Formula & Symmetry & Case & Theory & Result \\
\hline
NbTa$_2$Si & Ama2, No. 40 & - & PET-MAD-S 1.6 (machine-learned potential) & Debye temperature derived from elastic moduli 303.7 K \\
Al$_5$GaN$_3$As$_3$ & P3m1, No. 156 & - & PBEsol & E$_{form}$ -0.5 eV atom⁻¹ \\
Pd$_2$SrAs$_2$ & Fmmm, No. 69 & - & PET-OMAD-S (machine-learned potential) & bulk modulus B$_0$ 85 GPa \\
AlZrB$_4$ & Pmmm, No. 47 & 1/1 superlattice & HISS & theoretical bandgap 0.0 eV \\
VCo2Zn & P4/mmm & +4.5% shear strain between [110] and [001] & r2SCAN & electronic density of states near the Fermi level (within about 0.2 eV) 1.039 states/eV per atom; average Fermi velocity 1.825 10⁵ m/s; elastic strain energy 6.560 meV atom⁻¹; shearing stress (τ) 4.145 GPa \\
Ag$_2$Y$_3$Sc & P4/mmm, No. 123 & keeping the LaY$_3$Ag$_2$ lattice & AM05 & electronic density of states near the Fermi level (within about 0.2 eV) 1.188 states/eV per atom \\
CoCa$_3$O$_6$ & C2/m, No. 12 & - & PBEsol+SOC & electronic density of states near the Fermi level (within about 0.2 eV) 0.681 states/eV per atom; maximum site-projected spin moment 1.421 μB; largest absolute orbital contribution to an atom's magnetic moment 0.044 μB \\
VPO$_5$ & P4/nmm, No. 129 & - & HSE06+D3 & theoretical smallest direct gap 3.389 eV \\